Simulation summary

first intermediate in the aqueous cleavage of the Zn-O bond of Zn(OH)(H2O)2-OIn(OH)2(H2O) (a cluster model of an oxide of In, Ga, Zn or Sn, such as IGZO or ITO) by H2O2 (keeping its O-O bond), 3 further explicit waters, etchant at 1 mol/L, a path on which the metal first binds the new group; at this point: with the bond whole and a new group other than water on the metal | B3LYP-D4/C-PCM | zinc–oxygen separation along the bond to the leaving group: 2.058 Å
the first transition state in the aqueous cleavage of the Zn-O bond of Zn(OH)(H2O)2-OIn(OH)2(H2O) (a cluster model of an oxide of In, Ga, Zn or Sn, such as IGZO or ITO) by oxalic acid, 3 further explicit waters, etchant at 1 mol/L, a path on which the metal first binds the new group; at this point: Zn-O forms | B3LYP-D4/C-PCM | bond-forming Zn–O distance: 2.456 Å | ∠(incoming group···central atom–leaving group): 88 °